crystal	space group	case	theory	remark	result
BPSG (Si28B6P4O75 model, Si:B:P = 14:3:2)	-	reaction Si-O + H2S → Si-SH + H-O of one molecule with one Si-O bond, lowest obtained in a survey of bonds of the same type	r2SCAN+rVV10	this method missed its lab check on reaction energies; the glass is a bond-switching model	reaction energy (from the free gas and the empty glass, negative if favourable) 0.06 eV
molybdenum mononitride (MoN)	Pnma	Li substituting for Mo	PBEsol on r2SCAN geometries	not checked against measurements; the perfect host can distort, which makes this less sure	solution energy (against bulk Li and bulk Mo) -0.74 eV
InGaZnO4	P2/m	Sn on Ga's site next to Zn on Ga's site, with its cations ordered, net spin 1 μB at charge +1 and 0 μB at charge 0	DFT-HSE06	from an extrapolated curve; such values missed their lab check	relaxation energy (charge +1, from the geometry of charge 0) 0.61 eV; Huang Rhys factor (charge +1, from the geometry of charge 0) 19
tetragonal BaTiO3	P4mm	Pd on Ba's site	r2SCAN with HSE06 band edges	the perfect host is probably unstable at 0 K	zero phonon line (electron capture at charge +1) 2.20 eV; relaxation energy (electron capture at charge +1) 0.94 eV; mean phonon energy (electron capture at charge +1) 61 meV; lower bound on the Huang Rhys factor (electron capture at charge +1) 15.5; classical barrier to nonradiative capture (electron capture at charge +1) 0.42 eV; emission width at 300 K (electron capture at charge +1) 0.62 eV
non-crystalline In-Zn oxide of metal composition In:Zn = 1:3	-	Zn atom (bonded to 3 O; to 4 O without the defect; 2.53 Å from the defect) at an O vacancy (charge 0; the missing O was bonded to 3 In and 1 Zn; nearest metals In at 1.8 Å, In at 2.0 Å, Zn at 2.5 Å, In at 2.7 Å and In at 3.5 Å)	DFT-r2SCAN	not checked against measurements; a learned potential made the glass; it may ionize in a larger cell; with the core hole its sign may differ	initial-state Zn 1s binding-energy shift (relative to its element's mean in the defect-free film) 0.67 eV; initial-state Zn 1s binding-energy shift (relative to the same atom without the defect) 0.46 eV
monoclinic zirconia	P21/c	complex formed by an interstitial F atom and Cl substituting for O, charge -1, spin 1/2, on the O site with 3 Zr at a mean 2.09 Å, about C1 symmetry, nucleus: Zr with 7 O at 2.04 to 2.35 Å and 1 Cl at 3.26 Å, 4.01 Å from the atom with the most spin	DD-PBE0 on HSE06 geometries	-	net spin on the atom (in its Voronoi cell) 0.027 electrons
(101)-oriented alpha-cristobalite SiO2 with 4.9 Q3 Si-OH surface sites per nm²	-	band of the antisymmetric N-C stretch of CH3 bonded to N (mixed with the rock of CH3 bonded to N; the 2nd highest in wavenumber of 3 such; one mode per cell) at the reacting site after the step Hf-O-H* + SiH(NMe2)3 → Hf-O-SiH(NMe2)2* + HNMe2 (earlier: HfCl4 binds at O-H and loses Cl as HCl, then H2O replaces the grafted group's Cl with OH, releasing HCl (three times)), cell area 1.6 nm²	DFT-PBEsol	not checked against measurements; the product may have lower forms; rough, from few k-points	infrared intensity (per cell, summed over both in-plane directions) 27 km/mol
MoP	P-6m2	Cd migration by the vacancy mechanism, on Mo's site, paired with a vacancy of Mo	DFT-r2SCAN	a structure wasn't relaxed in its final electronic state	Bader charge of Cd (at the transition state) 0.67 e; magnetic moment of Cd (at the transition state) 0 μB; relaxation volume (at the transition state) 13.6 Å³; shortest Cd-P distance (at the transition state) 2.56 Å; shortest Cd-Mo distance (at the transition state) 3.14 Å
4H-silicon carbide	-	complex formed by a C interstitial and B substituting for Si, ground-state configuration in each charge state	DD-r2SCAN	its two charges lie on unlike sites or axes; not checked against measurements	transition level above valence band (0/-1) 2.91 eV; pressure coefficient of the transition level's height above the valence band (0/-1) -5 meV/GPa; pressure coefficient of the transition level's depth below the conduction band (0/-1) 8 meV/GPa
ZrSiO4	I41/amd	Al on Si's site next to N on O's site, charge +3, spin 1/2, about C1 symmetry, nucleus: Zr with 8 O at 2.02 to 2.44 Å, 3.31 Å from the atom with the most spin	DFT-HSE06	the isotropic part is numerically unsure by about 3 MHz; the isotropic part lacks core polarization	principal ⁹¹Zr hyperfine value (smallest in size) -10.4 MHz; principal ⁹¹Zr hyperfine value (middle in size) -10.7 MHz; principal ⁹¹Zr hyperfine value (largest in size) -20.1 MHz
reaction SiHCl3* → SiHCl2* + Cl* on Si-terminated MnP-type RhSi(011) (axes b < a < c) precovered with 12.6 Si per nm²	-	surface cell area 1.58 nm²	RPBE//rev-vdW-DF2	the search may have missed a lower arrangement of the layer; the saddle is mainly another motion than the bond's breaking; the reactant is unbound in this method, so this means little	activation barrier from the adsorbed reactant 0.76 eV
AlH(CH3)I adsorbed on Al/Cu-terminated η2-CuAl (001) (b < c < a axis convention)	-	-	rev-vdW-DF2	-	shortest bond from adsorbate Al to surface Cu 2.38 Å; shortest bond from adsorbate Al to surface Al 2.73 Å; shortest bond from adsorbate H to surface Al 1.75 Å; shortest bond from adsorbate I to surface Al 2.81 Å; Al-C bond length within the adsorbate 1.96 Å; C-H bond length within the adsorbate 1.10 Å
layered hexagonal (held flat) AlN with Si on 6.25% of the cation sites and compensating vacancies on 2.08% of the cation sites	-	clamped to the wurtzite phase's (0001) plane at -3% biaxial strain, one quasi-random Al44Si3N48 cell	r2SCAN+rVV10	not checked against measurements	energy relative to the wurtzite film 638.6 meV per formula unit
bare Ta(110)	-	ordered monolayer of the carboxylic acid C13H10O2 (R-COOH → RCOO* + ½ H2, R = biphenyl-4-yl), 4.35 molecules per nm², 2 per cell	BEEF-vdW on rev-vdW-DF2 geometries	this kind of calculation missed its lab check; such changes were mostly too negative; a carboxylate has bent over, and binds through its carbon too	change in work function on coating -1.12 eV
amorphous In2O3	-	O atom (bonded to 4 In; to 3 In without the defect; 3.38 Å from the defect) at an O vacancy with one H 3.8 Å away (charge -1; as H on metal; the missing O was bonded to 3 In; the metals nearest to the vacant site are In at 1.8 Å, In at 1.9 Å, In at 2.2 Å, In at 3.5 Å and In at 3.5 Å)	HSE06 on r2SCAN geometries	such values missed their lab check; a learned potential made the glass; it may ionize in a larger cell; metals trap two of the electrons, and in HSE06 such forms are almost never as stable as charge +1; the sign means little, as η is near 1	quadrupole coupling C_Q of ¹⁷O -2.45 MHz
unsupported 6-cation-layer (001) slab cleaved from ferroelectric o-ZrO2 (Pca21)	-	polar axis along c, 1×2 cell of 53 Å² with 2 Dy on Zr sites in the middle layers, 1 O vacancy, and 2 each of OH⁻ added on the positive face and H⁺ on the negative face	LDA on r2SCAN+rVV10 geometries	not checked against measurements; the doped film is only metastable; includes a rearrangement of a face; sensitive to the arrangement of H; its sign can depend on which middle layer the dopants took	change on doping in the vacuum-level step (polarization's positive face minus polarization's negative face) -1.35 eV
non-crystalline In-Zn oxide of metal composition In:Zn = 1:5	-	O atom (neighbours Zn at 1.96 Å (which has 4 O), Zn at 1.97 Å (4 O), Zn at 2.02 Å (4 O), In at 2.15 Å (3 O); 3.09 Å from the defect) at an O vacancy holding one H (charge -1; as H on metal; the missing O was bonded to 2 In and 2 Zn; nearest metals Zn at 1.8 Å, Zn at 2.0 Å, In at 2.3 Å, In at 2.7 Å and Zn at 3.4 Å)	DFT-r2SCAN	not checked against measurements; a learned potential made the glass; it may ionize in a larger cell; metals trap two of the electrons, and in HSE06 such forms are almost never as stable as charge +1; without the cell's charged background, about 0.2 eV higher per unit of positive charge; with the core hole its sign may differ	initial-state O 1s binding-energy shift (relative to its element's mean in the defect-free film) -0.06 eV; initial-state O 1s binding-energy shift (relative to the same atom without the defect) -0.33 eV
non-crystalline Ga-Zn oxide of metal composition Ga:Zn = 1:1	-	O atom (bonded to 1 Ga and 2 Zn; 2.78 Å from the defect) at interstitial H (charge -1; as H on metal; nearest metals Zn at 1.7 Å, Zn at 1.8 Å, Zn at 2.3 Å, Zn at 2.4 Å and Zn at 2.7 Å)	DFT-r2SCAN	such values missed their lab check; a learned potential made the glass; usually not the lowest form at this charge; includes a lasting rearrangement of the glass	quadrupole coupling C_Q of ¹⁷O 5.04 MHz; field-gradient asymmetry η 0.33
gas-phase reaction HfCpCl3 + cyclo[CH2SiH2CH2SiH2] → Hf(CH2SiH2CH2SiH2(cyclo[CHCHCHCHCH]))Cl3	-	second reactant: a molecular model of a carbosilane ring of two Si; surface modeled: a low-k organosilicate	transition-state theory with Eckart tunneling on PBE0-D3(BJ)//ωB97X-D3(BJ)	not checked against measurements; another of the model's groups binds in the highest saddle, which may lie too low	log10 of the rate constant in cm³ molecule⁻¹ s⁻¹ (100 °C, high-pressure limit) -42.7; log10 of the rate constant in cm³ molecule⁻¹ s⁻¹ (200 °C, high-pressure limit) -37.1; log10 of the rate constant in cm³ molecule⁻¹ s⁻¹ (300 °C, high-pressure limit) -33.5; log10 of the rate constant in cm³ molecule⁻¹ s⁻¹ (400 °C, high-pressure limit) -30.8
Cu(111) slab, initially bare, with Br surface coverage of 18.2 atoms per square nanometre	-	reaction 1/2 Br2(g) → Br(surface), 0.66 nm² surface cell	rev-vdW-DF2//r2SCAN+rVV10	r2SCAN+rVV10 missed its lab check; a lower structure may exist; a rebuilt layer, which a real surface needn't reach	mean reaction energy (from zero up to this coverage) -1.00 eV; mean reaction energy (from 13.7 per nm² up to this coverage) -0.52 eV
HZO (HfZrO4)	Cmmm	interstitial Co atom, chemical potentials referenced to the elemental phases	rev-vdW-DF2 with HSE06 band edges	a lower state may be missing; not checked against measurements	formation energy with Fermi level in mid gap 2.01 eV; most stable charge with Fermi level in mid gap 1 e
reaction Ru(CH2CHCHCH2)(PhEt)* → Ru(cyclo[C(CH2CH2)CHCHCHCHCH])(CH2CHCHCH2)* + H* on Ru(10-15) precovered with 5.9 O per nm²	-	1.69 nm² cell, PhEt: ethylbenzene	RPBE//rev-vdW-DF2	the layer rearranges into a higher form than its reference, and a lower one may exist; the search may have missed a lower arrangement of the layer	activation barrier from the adsorbed reactant 1.09 eV; energy of the transition state relative to the gas-phase reactant 1.04 eV
beta-silicon nitride	-	complex formed by an interstitial H atom and Ge substituting for Si, μ_tot(q = +1) = 0 μB, μ_tot(q = 0) = 1 μB	DD-r2SCAN	it has rearranged away from the named sites; one charge is never the lowest (negative U)	transition level above valence band (+1/0) 4.21 eV; transition level below conduction band (+1/0) 2.74 eV
the aqueous cleavage of the Si-N bond of Si(NH2)F2-N(SiH3)2 (a cluster model of silicon nitride) by HF with H3PO4	-	3 further explicit waters, etchant at 1 mol/L, its parts already together, associative path	LC-ωPBE-D3(BJ)/SMD//B3LYP-D4	this method missed its lab check; the change with temperature is unreliable; another of the molecules may react from a side branch more easily; rough, as its top isn't a saddle; ωB97M-V's Si-N barriers are far below those from measured etch rates	log10 of the Eyring rate per bond in s⁻¹ (80 °C, 1 mol/L of preassociated etchant) 8.0; log10 of the Eyring rate per bond in s⁻¹ (160 °C, 1 mol/L of preassociated etchant) 7.1